cubic Rb3CoH6 (Fm-3m, cubic) (ε_biax = +2.4% in the (111) plane) was studied in DFT-r2SCAN, where its volume equals 15.8 Å³/atom.
Within MACE-MPA-0 (machine-learned potential), hexagonal Ti2PtAl3 (P63/mmc, hexagonal) (ε_biax = +1% in the (0001) plane) is found to have a volume of 16.1 Å³/atom.
hexagonal Nb6CuAsP (P-6, hexagonal) (ε_biax = +2.4% in the (0001) plane) was studied in DFT-r2SCAN, where its cell parameter a equals 7.166 Å, its unit cell dimension c equals 3.414 Å, its theoretical density equals 7.948 g/cc, its average nearest-neighbor distance equals 2.573 Å, its minimum first-shell distance around Cu equals 2.542 Å and its longest Cu–X distance (X = first-shell neighbor) equals 2.542 Å.
orthorhombic Nb15V (Cmmm, orthorhombic) ([001]–[100] shear strain: +6.75%) was studied in WC, where its calculated bandgap equals 0.00 eV.
Within rVV10, monoclinic GeH3BCl5PPb (P21/m, monoclinic) (at 1 GPa) is found to have a volume of 23.7 Å³/atom.
rhombohedral CdSrPBr (R3m, rhombohedral) was studied in DFT-HSE06, where its calculated minimum direct band gap equals 2.032 eV.
rhombohedral MgMn2C (R3m, rhombohedral) was studied in DFT-PBEsol, where its lowest zone-center optical phonon frequency (negative if imaginary) equals 139.4 cm⁻¹.
Within DFT-PBEsol, Sr2ErPt4Si3 (P-4m2) is found to have a volume of 19.5 Å³/atom.